[r2SCAN meta-GGA] Cu2ZnSiSe2S2 (space group C2): lightest principal electron mass = 0.19 m0, heaviest principal electron mass = 0.23 m0, electron DOS mass = 0.19 m0, CB to CB+1 separation ΔE at the CBM k-point = 0.81 eV, minimum energy separation to the next conduction band for states near the CBM = 0.73 eV, energy of the lowest opposite-spin conduction state above the conduction band minimum = 0.00 eV
[r2SCAN meta-GGA] In₆Se₇ (space group P2₁/m, no. 11): lightest principal electron mass = 0.27 m0, heaviest principal electron mass = 0.62 m0, CB to CB+1 separation ΔE at the CBM k-point = 0.33 eV, minimum energy separation to the next conduction band for states near the CBM = 0.29 eV, energy of the lowest opposite-spin conduction state above the conduction band minimum = 0.00 eV, smallest principal effective mass of holes = 0.29 m0
[a calculation of effective masses (r2SCAN on HSE06's structure, without spin-orbit coupling)] BaLa₄Ti₄O₁₅ (space group P3c1, no. 158): lightest principal electron mass = 2.46 m0, electron DOS mass = 10.33 m0, CB to CB+1 separation ΔE at the CBM k-point = 0.00 eV, minimum energy separation to the next conduction band for states near the CBM = 0.00 eV, energy of the lowest opposite-spin conduction state above the conduction band minimum = 0.00 eV, direction-averaged hole mass = 5.88 m0
[r2SCAN meta-GGA] Ag₂ZnSiO₄ (space group Pc, no. 7): lightest principal electron mass = 0.31 m0, heaviest principal electron mass = 0.42 m0, CB to CB+1 separation ΔE at the CBM k-point = 3.45 eV, minimum energy separation to the next conduction band for states near the CBM = 3.27 eV, energy of the lowest opposite-spin conduction state above the conduction band minimum = 0.00 eV, smallest principal effective mass of holes = 2.34 m0